Ba3Al2Te6 (C2/c, no. 15) by r2SCAN+rVV10 -> occupation n_5p per Ba atom 6.0, occupied Ba 5p band centre relative to the VBM -13.19 eV, occupation n_3p per Al atom 1.9, occupation n_5s per Te atom 1.8, occupied Te 5s band centre relative to the VBM -10.29 eV, occupation n_5p per Te atom 4.9
Ca2Ru2Ga (Immm, no. 71) by DFT (r2SCAN) -> occupation n_4d per Ru atom 7.6, DOS-weighted average of E − E_F over occupied Ru 4d states -2.15 eV, occupation n_4s per Ga atom 1.4, DOS-weighted average of E − E_F over occupied Ga 4s states -6.80 eV, occupation n_4p per Ga atom 2.5, DOS-weighted average of E − E_F over occupied Ga 4p states -2.57 eV
Ag3MnCl7 (Cm, no. 8) by r2SCAN+U+rVV10 -> occupation n_4d per Ag atom 9.7, DOS-weighted average of E − E_F over occupied Ag 4d states -2.43 eV, occupation n_3d per Mn atom 5.1, DOS-weighted average of E − E_F over occupied Mn 3d states -4.01 eV, occupation n_3p per Cl atom 5.5, DOS-weighted average of E − E_F over occupied Cl 3p states -2.62 eV
Ag3NbF8 (C222) by r2SCAN+rVV10 -> occupation n_4d per Ag atom 9.9, occupied Ag 4d band centre relative to the VBM -1.52 eV, occupation n_4d per Nb atom 2.2, occupied Nb 4d band centre relative to the VBM -7.10 eV, occupation n_2p per F atom 5.6, occupied F 2p band centre relative to the VBM -5.18 eV
Mg5Au4Al4 (I4/m, no. 87) by DFT (r2SCAN) -> occupation n_5d per Au atom 9.7, DOS-weighted average of E − E_F over occupied Au 5d states -5.72 eV, occupation n_3p per Al atom 2.6, DOS-weighted average of E − E_F over occupied Al 3p states -4.17 eV
LaScAg (P4/nmm, no. 129) by DFT (r2SCAN) -> occupation n_4d per Ag atom 9.7, DOS-weighted average of E − E_F over occupied Ag 4d states -5.36 eV
MnCrWO6 (P-1, no. 2) by r2SCAN+U -> occupation n_3d per Mn atom 4.9, occupied Mn 3d band centre relative to the VBM -3.78 eV, occupation n_3d per Cr atom 4.1, occupied Cr 3d band centre relative to the VBM -2.35 eV, occupation n_5d per W atom 3.0, occupied W 5d band centre relative to the VBM -5.26 eV
Na3LiTeO5 (P-1) by DFT (r2SCAN) -> occupation n_5s per Te atom 0.7, occupied Te 5s band centre relative to the VBM -8.74 eV, occupation n_5p per Te atom 1.3, occupied Te 5p band centre relative to the VBM -4.67 eV, occupation n_2p per O atom 5.2, occupied O 2p band centre relative to the VBM -1.72 eV
Er5Mo2O12 (C2, no. 5) by r2SCAN+U -> occupation n_5d per Er atom 1.2, occupied Er 5d band centre relative to the VBM -3.86 eV, occupation n_4d per Mo atom 3.7, occupied Mo 4d band centre relative to the VBM -4.66 eV, occupation n_2p per O atom 4.9, occupied O 2p band centre relative to the VBM -3.58 eV
ScNi2Ga2 (I4/mmm, no. 139) by DFT (r2SCAN) -> occupation n_3d per Sc atom 1.7, DOS-weighted average of E − E_F over occupied Sc 3d states -2.01 eV, occupation n_3d per Ni atom 8.9, DOS-weighted average of E − E_F over occupied Ni 3d states -2.10 eV, occupation n_4s per Ga atom 1.2, DOS-weighted average of E − E_F over occupied Ga 4s states -7.03 eV
C8H5FO4 (P21/m) by r2SCAN+rVV10 -> occupation n_2p per F atom 5.3, occupied F 2p band centre relative to the VBM -5.23 eV
Mg6Ni (P-1, no. 2) by DFT (r2SCAN) -> occupation n_3d per Ni atom 9.2, DOS-weighted average of E − E_F over occupied Ni 3d states -1.64 eV
Sr2AuGe2Si (Fmmm, no. 69) by DFT (r2SCAN) -> occupation n_5d per Au atom 9.7, DOS-weighted average of E − E_F over occupied Au 5d states -5.33 eV, occupation n_4s per Ge atom 1.5, DOS-weighted average of E − E_F over occupied Ge 4s states -9.02 eV, occupation n_4p per Ge atom 3.4, DOS-weighted average of E − E_F over occupied Ge 4p states -2.97 eV
C28H18Br4CuF2N2O2 (C2) by r2SCAN+rVV10 -> occupation n_2p per C atom 2.7, occupied C 2p band centre relative to the VBM -5.43 eV, occupation n_2p per O atom 4.7, occupied O 2p band centre relative to the VBM -4.26 eV, occupation n_4p per Br atom 5.0, occupied Br 4p band centre relative to the VBM -2.86 eV
La6Pt3Ge (P21/m) by DFT (r2SCAN) -> occupation n_5d per La atom 2.1, DOS-weighted average of E − E_F over occupied La 5d states -2.17 eV, occupation n_4f per La atom 0.2, DOS-weighted average of E − E_F over occupied La 4f states -2.25 eV, occupation n_5d per Pt atom 8.9, DOS-weighted average of E − E_F over occupied Pt 5d states -3.82 eV
HfSnMoO6 (P42nm) by DFT (r2SCAN) -> occupation n_4d per Mo atom 3.7, occupied Mo 4d band centre relative to the VBM -3.92 eV, occupation n_2p per O atom 5.0, occupied O 2p band centre relative to the VBM -4.75 eV
Pb8Zr5Ti3O24 (Pm, no. 6) by DFT (r2SCAN) -> occupation n_6s per Pb atom 1.8, occupied Pb 6s band centre relative to the VBM -5.60 eV, occupation n_6p per Pb atom 0.9, occupied Pb 6p band centre relative to the VBM -3.10 eV, occupation n_4d per Zr atom 1.8, occupied Zr 4d band centre relative to the VBM -3.44 eV
C12H12DyNaO12 (C2221, no. 20) by r2SCAN+rVV10 -> occupation n_2p per O atom 4.8, occupied O 2p band centre relative to the VBM -3.45 eV
Hf2CrIr (Fm-3m, no. 225) by DFT (r2SCAN) -> occupation n_5d per Hf atom 3.0, DOS-weighted average of E − E_F over occupied Hf 5d states -2.66 eV, occupation n_3d per Cr atom 5.2, DOS-weighted average of E − E_F over occupied Cr 3d states -1.38 eV, occupation n_5d per Ir atom 7.8, DOS-weighted average of E − E_F over occupied Ir 5d states -3.73 eV
KHg2AuCl8 (P-1, no. 2) by r2SCAN+rVV10 -> occupation n_3p per K atom 6.0, occupied K 3p band centre relative to the VBM -11.58 eV, occupation n_5d per Hg atom 9.9, occupied Hg 5d band centre relative to the VBM -5.45 eV, occupation n_5d per Au atom 9.0, occupied Au 5d band centre relative to the VBM -3.56 eV
Ce3NdPm2N6 (C2/m, no. 12) by DFT (r2SCAN) -> occupation n_5d per Ce atom 1.6, DOS-weighted average of E − E_F over occupied Ce 5d states -2.92 eV, occupation n_4f per Ce atom 1.0, DOS-weighted average of E − E_F over occupied Ce 4f states -1.12 eV, occupation n_5d per Nd atom 1.6, DOS-weighted average of E − E_F over occupied Nd 5d states -2.67 eV
SrIrPdGa2 (P4/nmm, no. 129) by DFT (r2SCAN) -> occupation n_4p per Ga atom 2.2, DOS-weighted average of E − E_F over occupied Ga 4p states -2.97 eV
TiTaMoRh (F-43m, no. 216) by DFT (r2SCAN) -> occupation n_4d per Rh atom 8.1, DOS-weighted average of E − E_F over occupied Rh 4d states -3.82 eV
VRh2Ir8 (C2/m, no. 12) by DFT (r2SCAN) -> occupation n_3d per V atom 3.8, DOS-weighted average of E − E_F over occupied V 3d states -2.57 eV, occupation n_4d per Rh atom 8.2, DOS-weighted average of E − E_F over occupied Rh 4d states -3.24 eV, occupation n_5d per Ir atom 7.8, DOS-weighted average of E − E_F over occupied Ir 5d states -3.80 eV
C13H10N2O4 (P-1) by r2SCAN+rVV10 -> occupation n_2p per N atom 1.9, occupied N 2p band centre relative to the VBM -7.58 eV
NiRhPd (I4mm, no. 107) by DFT (r2SCAN) -> occupation n_3d per Ni atom 8.7, DOS-weighted average of E − E_F over occupied Ni 3d states -2.17 eV, occupation n_4d per Rh atom 8.2, DOS-weighted average of E − E_F over occupied Rh 4d states -2.81 eV, occupation n_4d per Pd atom 9.3, DOS-weighted average of E − E_F over occupied Pd 4d states -3.06 eV
CaNiSn (Pnma, no. 62) by DFT (r2SCAN) -> occupation n_3d per Ni atom 9.0, DOS-weighted average of E − E_F over occupied Ni 3d states -1.52 eV, occupation n_5s per Sn atom 1.6, DOS-weighted average of E − E_F over occupied Sn 5s states -7.57 eV, occupation n_5p per Sn atom 3.5, DOS-weighted average of E − E_F over occupied Sn 5p states -2.50 eV
LuRhIn (Pnma, no. 62) by DFT (r2SCAN) -> occupation n_5s per In atom 1.1, DOS-weighted average of E − E_F over occupied In 5s states -6.29 eV, occupation n_5p per In atom 2.2, DOS-weighted average of E − E_F over occupied In 5p states -3.02 eV
CaLa3Rh4O12 (Pm) by DFT (r2SCAN) -> occupation n_2p per O atom 4.8, DOS-weighted average of E − E_F over occupied O 2p states -3.72 eV
NiRhGe (Pnma, no. 62) by DFT (r2SCAN) -> occupation n_4p per Ge atom 2.9, DOS-weighted average of E − E_F over occupied Ge 4p states -4.49 eV
KCrP4O12 (C2/m, no. 12) by r2SCAN+U -> occupation n_2p per O atom 4.9, occupied O 2p band centre relative to the VBM -3.71 eV
BaIrSn (P21/c, no. 14) by DFT (r2SCAN) -> occupation n_5p per Ba atom 6.0, DOS-weighted average of E − E_F over occupied Ba 5p states -13.58 eV, occupation n_5d per Ir atom 8.4, DOS-weighted average of E − E_F over occupied Ir 5d states -2.04 eV, occupation n_5s per Sn atom 1.6, DOS-weighted average of E − E_F over occupied Sn 5s states -7.48 eV